Calculations on monoclinic HfNbTi2O8 [Cm] ((001) biaxial strain, ε = +0.75%) with DFT-PBEsol yield a lattice constant a of 12.71 Å, a lattice constant b of 3.897 Å, a lattice constant c of 6.639 Å, a density of 5.238 g/cm³, a mean distance to the nearest neighbour of 1.908 Å and a shortest distance from O to its first shell of neighbours of 1.792 Å. Calculations on orthorhombic ordered Hf0.5Ti0.5Se2 [Pmmn] (5 GPa) with CHGNet 0.3.0 (machine-learned potential) yield a volume of 21.6 Å³ per atom. With DFT-PBE, we obtain for trigonal ordered Si0.5Ge0.25Sn0.25 [P3m1] (uniaxial strain ε = +0.75% along [11-20]) a mean transverse strain of -0.139 %. With DFT-r2SCAN, we obtain for cubic LaPbAlNbO6 [F-43m] (under biaxial strain of +2% in the (111) plane, other dimensions fixed) a mean distance to the nearest neighbour of 2.088 Å, a shortest distance from Nb to its first shell of neighbours of 2.034 Å and a longest distance from Nb to its first shell of neighbours of 2.058 Å. Calculations on rhombohedral hafnium germanate [R-3m] with SevenNet-l3i5 (machine-learned potential) yield a lowest optical phonon at the zone centre (negative if imaginary) of -161.3 cm⁻¹. With PBE+D3(BJ), we obtain for PbAl2TiO6 [P-3m1] (on the lattice of PbAl2SiO6) a mean distance to the nearest neighbour of 1.891 Å and a mean distance from the Ti site to its 6 nearest neighbours of 1.985 Å. Calculations on ZrTi2SnTe8 [C2/m] (-0.75% uniaxial strain along [010]) with PBE+D3(BJ) yield a longest distance from Sn to its first shell of neighbours of 2.965 Å and a mean transverse strain of 0.252 %. With DFT-PBE, we obtain for cubic MgTlH3 [Pm-3m] a computed band gap of 0.93 eV. Calculations on orthorhombic SrPbTi2O6 [Pmm2] with DFT-PBE yield a hole mass (harmonic mean over directions) of 0.931 m_e. Calculations on orthorhombic NbW2MoSe8 [Pmm2] (+3% [001] uniaxial strain, lateral dimensions fixed) with GFN1-xTB (tight binding) yield a computed band gap of 0.00 eV. With PET-OMat-S (machine-learned potential), we obtain for trigonal SrAs2O6 [P-31m] (2 GPa) a volume of 12.7 Å³ per atom. Calculations on a sheet of bismuth telluride (in-plane εxx = εyy = +2.25%) with DFT-r2SCAN yield a lowest optical phonon at the zone centre (negative if imaginary) of 35.04 cm⁻¹. Calculations on NbCrGe [P-62m] with r2SCAN+rVV10 (remark: doubtful: it includes the strain energy of another functional's geometry) yield a formation energy of -0.25 eV per atom. Calculations on monoclinic potassium indium diphosphate [C2] with DFT-r2SCAN (remark: doubtful) yield a hole mass (harmonic mean over directions) of 4.848 m_e. Calculations on rhombohedral antimony tribromide [R-3] with PBE+D3(BJ) yield a static dielectric constant of 15.1. Experimentally, SbBr3 (P212121) has a static permittivity of 5.1 (at 375 MHz). With DFT-PBEsol, we obtain for trigonal GeTi3O8 [P312] (uniaxial strain ε = -3% along [0001]) (remark: doubtful) a hole mass (harmonic mean over directions) of 1.833 m_e.